Calculated properties

compound & space group & functional & remark & result & lab value \\
\hline
NaPbSb & P4/nmm & r2SCAN+rVV10 & doubtful: it includes the strain energy of another functional's geometry & enthalpy of formation -0.20 eV atom⁻¹ & - \\
In₄SSe & C2/m, no. 12 & DFT-r2SCAN & - & DOS within ~0.2 eV of E_F 0.278 states/eV per atom & - \\
MnCr₃Hf₂ & R-3m, no. 166 & DFT-PBEsol & - & B_0 212 GPa & - \\
AlLa2Y & I-4m2 & PET-MAD-S 1.6 (machine-learned potential) & - & enthalpy of formation -0.17 eV atom⁻¹ & - \\
Ta₄P₄TeSe₃ & C2, no. 5 & DFT-r2SCAN & - & volume 18.1 Å3/atom & - \\
Fe₄SbAs & Imma, no. 74 & DFT-r2SCAN & - & mean interatomic distance between antimony and its 9 nearest neighbouring atoms 2.726 Å & - \\
CoZr₂ & I4/mcm, no. 140 & DFT-r2SCAN & - & crystallographic density D_x 7.267 g/cm^3; mean NN distance 2.708 Å; lattice parameter along the a axis 6.296 Å; c lattice constant 5.566 Å; mean distance between the zirconium site and the 15 closest atoms 3.165 Å & a = 6.367, c = 5.513 Å (CuAl2 type) \\
W₂SiGe₃ & C2, no. 5 & DFT-PBEsol & - & aggregate compressional wave velocity V_P 5.267 km s⁻¹; transverse wave speed c_T in a polycrystalline solid 2.833 km s⁻¹; Θ_D (elastic) 385.7 K & - \\